First-principles data

compound	symmetry	method	magnetization M [μB per atom]
SiNCl	Pca21	r²SCAN+D4	0.00
Ni7P4	P-43m	DFT (PBEsol)	0.00
CsKSnClF3	P21/m	r²SCAN+rVV10	0.00
LuGe	Cmcm	DFT (r2SCAN)	0.00
α-ZrNCl	-	DFT (r2SCAN)	0.00
Sc2TaMoC4	P63/mmc	DFT (r2SCAN)	0.00
Ca2CoFeO6	R-3	r²SCAN+U	0.70
LiCdAsS3	Cc	DFT (r2SCAN)	0.00